at 0 K, r2SCAN predicts that TiAlYBaO6 (Cm, #8) has a largest clamped Pockels coefficient r of 17.84 pm/V, a largest clamped n³r over the permittivity along the field of 4.20 pm/V and a clamped n³r in the best direction of 181.8 pm/V.

at 0 K, r2SCAN predicts that La3Ge4Si2N11 (P4bm, #100) has a largest clamped Pockels coefficient r of 1.98 pm/V, a largest clamped n³r of 25.3 pm/V and a clamped n³r over the permittivity along the field in the best direction of 2.03 pm/V.

at 0 K, r2SCAN predicts that TaBe2N3 (Cc, #9) has a largest clamped Pockels coefficient r of 1.53 pm/V, a largest clamped n³r over the permittivity along the field of 0.74 pm/V and a clamped n³r in the best direction of 20.8 pm/V.

at 0 K, r2SCAN predicts that Ta4K3RbO12 (Im-3m, #229) has a largest clamped Pockels coefficient r of 101.25 pm/V, a clamped n³r in the best direction of 1087.1 pm/V and a largest clamped n³r over the permittivity along the field of 6.57 pm/V.

at 0 K, the Pockels tensor predicts that beta-V2O5 (P21/m) has a largest clamped Pockels coefficient r of 0.00 pm/V, a clamped n³r over the permittivity along the field in the best direction of 0.00 pm/V and a largest clamped n³r of 0.00 pm/V.

at 0 K, LDA predicts that InPS4 (I-4, #82) has a largest clamped Pockels coefficient r of 7.51 pm/V, a largest clamped n³r of 123.6 pm/V and a largest clamped n³r over the permittivity along the field of 12.84 pm/V.

at 0 K, r2SCAN predicts that WVKO6 (Pna21, #33) has a largest clamped Pockels coefficient r of 59.40 pm/V, a largest clamped n³r over the permittivity along the field of 18.03 pm/V and a clamped n³r in the best direction of 554.1 pm/V.

at 0 K, r2SCAN gives LiAg2SbS4 (I-42m) a largest clamped Pockels coefficient r of 6.43 pm/V, a largest clamped n³r of 106.5 pm/V and a clamped n³r over the permittivity along the field in the best direction of 11.96 pm/V.

at 0 K, the Pockels tensor predicts that Ba2Al6SnTe12 (P4/n) has a largest clamped Pockels coefficient r of 0.00 pm/V, a largest clamped n³r over the permittivity along the field of 0.00 pm/V and a clamped n³r in the best direction of 0.0 pm/V.